Task: estimate the PBEsol+D3(BJ) result for trigonal Sn2TeSe6 (P-31m).
Answer: heat of formation -0.3 eV/atom

Task: estimate the LDA result for orthorhombic magnesium cadmium zinc telluride (MgCd2Zn3Te6) (Pmm2) (remark: doubtful: it includes the strain energy of another functional's geometry).
Answer: heat of formation -0.3 eV/atom